DFT results

formula & symmetry & case & functional & remark & result \\
\hline
Ta3Rh5 & Cmmm & -1.2% biaxial strain in the (010) plane & GGA-PBEsol & - & calculated energy gap 0.0 eV \\
Cs$_3$AgH$_4$ & No. 44 & - & PET-OMat-S (machine-learned potential) & - & V/N 27 A^3/atom \\
BaCaCu$_8$P$_4$ & No. 12 & - & r2SCAN meta-GGA & - & shortest center-to-vertex distance in the Ba coordination polyhedron 3.277 Å; maximum distance from Ba to its first-shell neighbors 3.520 Å \\
Rb$_2$InH$_5$ & No. 123 & in the K$_2$InH$_5$ lattice & GGA-PBEsol & - & isotropic shear modulus μ (Hill approximation) 15.22 GPa; polycrystalline Young's modulus (Hill) 37.92 GPa; elastic tensor component C$_{11}$ 44.92 GPa; elastic tensor component C$_{12}$ 3.48 GPa; elastic tensor component C$_{13}$ 16.75 GPa \\
YZrCo$_2$ & No. 123 & - & r2SCAN meta-GGA & - & formation energy -0.3 eV/atom \\
Ca2HfO4 & I4/mmm & - & r2SCAN meta-GGA & doubtful & formation energy -3.4 eV/atom \\
Ca$_2$VO$_4$ & No. 122 & magnetic moments reversed on every other (001) plane & r2SCAN meta-GGA & - & a 7.767 Å; unit-cell edge length c 6.954 Å; density ρ 3.089 g/cm^3; ⟨d$_{NN}$⟩ 1.943 Å \\
Ni$_2$PdCuIn$_8$ & No. 89 & - & r2SCAN+rVV10 & - & average DOS within approximately ±0.4 eV of the Fermi level 0.433 states/eV per atom \\